Computed values

Task: estimate the DFT (r2SCAN) result for monoclinic Co$_{2}$NiSe$_{4}$.
Answer: magnetic moment per atom 0.00 μB per atom

Task: estimate the r²SCAN+U result for monoclinic Ga$_{2}$O$_{8}$V$_{3}$ in C2/c, #15.
Answer: magnetic moment per atom 0.08 μB per atom

Q: What does r²SCAN+U+rVV10 give for FeH10C8O12 in P-1?
A: The magnetic moment per atom is 0.13 μB per atom.

Task: estimate the r²SCAN+rVV10 result for monoclinic Br$_{8}$Ga$_{2}$PaPb in P2/m, #10.
Answer: magnetic moment per atom 0.08 μB per atom

Q: What does DFT (r2SCAN) give for Heusler Fe$_{2}$SiV?
A: The magnetic moment per atom is 0.00 μB per atom.

Q: What does r²SCAN+rVV10 give for rhombohedral I$_{6}$Li$_{2}$Tc in R$\bar{3}$, #148?
A: The magnetic moment per atom is 0.00 μB per atom.

Task: estimate the r²SCAN+rVV10 result for orthorhombic Co$_{2}$Se in Cmcm, #63.
Answer: magnetic moment per atom 1.06 μB per atom

Task: estimate the DFT (r2SCAN) result for rhombohedral chromium(III) selenide in R$\bar{3}$, #148.
Answer: magnetic moment per atom 1.20 μB per atom